Computed values

## FeIrMnAl in F-43m
DFT-PBEsol results
average DOS within approximately ±0.4 eV of the Fermi level: 0.991 states/eV per atom
spin polarization ratio near the Fermi energy: -12.27 %
maximum local spin moment: 2.745 μB
E_MAE (easy axis > 0): 0.000 meV per atom
MAE per unit volume (positive for easy-axis anisotropy): 0.000 MJ/m³
local orbital moment on the most magnetic species: 0.058 μB

## Y3ZnAl2 in P4/mmm, neutral interstitial O (O(i)), 24-atom cell
MVS results
average DOS within approximately ±0.4 eV of the Fermi level: 0.398 states/eV per atom

## Au7Bi in Fm-3m, Sn substituting for Bi, 1 in 4
r2SCAN+D3(BJ)-ATM+SOC results
average DOS within approximately ±0.4 eV of the Fermi level: 0.334 states/eV per atom

## ZrPdZn11 in P-1
DFT-PBEsol results
average DOS within approximately ±0.4 eV of the Fermi level: 0.309 states/eV per atom

## Ti5V3Al2N6 in P3m1, Bi substituting for Ti (site 2 of 5), 5% Bi
DFT-PBEsol results
average DOS within approximately ±0.4 eV of the Fermi level: 0.521 states/eV per atom

## MgAg2Cu in Fmmm
MS0 results
average DOS within approximately ±0.4 eV of the Fermi level: 0.283 states/eV per atom

## Ti5Sb3 in P6_3/mcm, Sc dopant on a Ti site (ScTi) (8-fold site), 1 in 20
DFT-r2SCAN results
average DOS within approximately ±0.4 eV of the Fermi level: 0.749 states/eV per atom
spin polarization ratio near the Fermi energy: 13.82 %
net spin magnetisation per cell: 7.843 μB
maximum local spin moment: 0.530 μB

## Y2CoZn in Fm-3m, neutral Y vacancy (VY), 32-atom cell
DFT-r2SCAN results
average DOS within approximately ±0.4 eV of the Fermi level: 0.737 states/eV per atom

## Pd2PtSn4 in C2/m
SG4 results
average DOS within approximately ±0.4 eV of the Fermi level: 0.353 states/eV per atom

## Sn2Cd2PbSeTe4 in Cmmm
mBEEF results
average DOS within approximately ±0.4 eV of the Fermi level: 0.154 states/eV per atom

## Zr2Ta3Ir in P6_3/mmc, neutral Ta vacancy (VTa), 36-atom cell
r2SCAN+SOC results
average DOS within approximately ±0.4 eV of the Fermi level: 0.758 states/eV per atom

## ZrSiP2 in P1
optB88-vdW results
average DOS within approximately ±0.4 eV of the Fermi level: 0.090 states/eV per atom

## Ti10Ga6N in P-31m, Al dopant on a Ga site (AlGa), 16.7% Al
vdW-DF3-opt2 results
average DOS within approximately ±0.4 eV of the Fermi level: 0.953 states/eV per atom

## Y4PtGa12 in Im-3m, Al dopant on a Ga site (AlGa) (9-fold site), 1 in 24
DFT-HSE06 results
average DOS within approximately ±0.4 eV of the Fermi level: 0.196 states/eV per atom

## Ca2Pt2Ge in Fdd2, neutral Pt vacancy (VPt), 30-atom cell
DFT-HSE06 results
average DOS within approximately ±0.4 eV of the Fermi level: 0.303 states/eV per atom

## YScCu2Ga2 in P-3m1, Ta dopant on a Sc site (TaSc), 1 in 6
DFT-r2SCAN results
average DOS within approximately ±0.4 eV of the Fermi level: 0.505 states/eV per atom

## MgAu5Bi in P4/mmm, Ag dopant on an Au site (AgAu) (12-fold site), 1 in 20
vdW-DF-cx results
average DOS within approximately ±0.4 eV of the Fermi level: 0.349 states/eV per atom

## SnGe3C in Cm
BLYP results
average DOS within approximately ±0.4 eV of the Fermi level: 0.120 states/eV per atom

## Zr5Pb3 in P6_3/mcm, Hf dopant on a Zr site (HfZr) (8-fold site), 10% Hf
WC results
average DOS within approximately ±0.4 eV of the Fermi level: 0.734 states/eV per atom

## AgSnSiSe4 in C2
TM results
average DOS within approximately ±0.4 eV of the Fermi level: 0.354 states/eV per atom

## ordered Sn0.4Ge0.6 in Cm, Mn dopant on a Sn site (MnSn) (next to 3 Ge and 1 Sn), 1 in 12
DFT-PBEsol results
average DOS within approximately ±0.4 eV of the Fermi level: 0.198 states/eV per atom
spin polarization ratio near the Fermi energy: 23.18 %
net spin magnetisation per cell: 3.589 μB
maximum local spin moment: 3.409 μB

## HfIrCoAl in F-43m
DFT-PBEsol results
average DOS within approximately ±0.4 eV of the Fermi level: 0.461 states/eV per atom
spin polarization ratio near the Fermi energy: 21.39 %
maximum local spin moment: 0.923 μB

## Pt2Al3 in P-3m1, Co substituting for Al (6-fold site), 1 in 18
DFT-HSE06 results
average DOS within approximately ±0.4 eV of the Fermi level: 0.183 states/eV per atom
spin polarization ratio near the Fermi energy: -2.89 %
net spin magnetisation per cell: 2.491 μB
maximum local spin moment: 2.269 μB

## Sc2Pd2Ge3 in P21/m, neutral Ge-on-Pd antisite, 28-atom cell
DFT-r2SCAN results
average DOS within approximately ±0.4 eV of the Fermi level: 0.406 states/eV per atom

## CrNi6Sb in P4/mmm, Mn dopant on a Ni site (MnNi) (next to 2 Cr, 8 Ni and 2 Sb), 1 in 24
DFT-PBEsol results
remark: doubtful
average DOS within approximately ±0.4 eV of the Fermi level: 1.017 states/eV per atom
spin polarization ratio near the Fermi energy: 32.03 %
net spin magnetisation per cell: 6.854 μB
maximum local spin moment: 2.259 μB

## CrPd3Au2 in P2/m, Co dopant on a Pd site (CoPd) (next to 6 Au, 2 Cr and 4 Pd), 1 in 12
HISS results
average DOS within approximately ±0.4 eV of the Fermi level: 0.239 states/eV per atom
spin polarization ratio near the Fermi energy: -5.15 %
net spin magnetisation per cell: 2.882 μB
maximum local spin moment: 3.716 μB

## Pd12Ag3Cu in P4/mmm, neutral Ag vacancy (site 2 of 2), 32-atom cell
DFT-r2SCAN results
average DOS within approximately ±0.4 eV of the Fermi level: 0.940 states/eV per atom

## Hf6MnZn5 in Immm
DFT-PBEsol results
average DOS within approximately ±0.4 eV of the Fermi level: 0.485 states/eV per atom

## ordered CaAl3.5Ga0.5 in C222
HISS results
average DOS within approximately ±0.4 eV of the Fermi level: 0.239 states/eV per atom

## YPd6Sb4 in P-6m2, P dopant on a Sb site (PSb) (6-fold site), 1 in 12
DFT-r2SCAN results
average DOS within approximately ±0.4 eV of the Fermi level: 0.422 states/eV per atom

## HfZr5P6 in C2/m, W dopant on a Zr site (WZr) (site 3 of 3), 1 in 15
DFT-HSE06 results
average DOS within approximately ±0.4 eV of the Fermi level: 0.419 states/eV per atom

## VAgGa in P4/nmm, Cr dopant on a vanadium site (Cr(V)), 1 in 8
DFT-r2SCAN results
average DOS within approximately ±0.4 eV of the Fermi level: 0.450 states/eV per atom